Calculated properties

HSE06 ΔSCF on r2SCAN+rVV10 geometries predicts that a surface Hf atom (bonded to 6 O, and to Br of the adsorbate; 1.5 Å below the adsorbate-free surface's top heavy atom; one of 2 alike) beside intact adsorbed SiBr4 on hydroxylated (1̄11) face of monoclinic-phase HfO₂ bearing 2.3 terminal and 2.3 bridging OH groups per square nanometer (θ = 0.76 nm⁻²) (remark: its lab check passed, but had no case like this; partly dissociated, with a bond stretched by over 18%; at best metastable, as a reacted form is lower; less sure for a transition metal in a compound) has a core-level Hf 4f7/2 binding-energy shift (relative to the substrate's own line) of 0.31 eV.